DFT results

Fr₂Si₄O₉ [P6₃/m] | HSE06 | computed smallest direct gap: 6.80 eV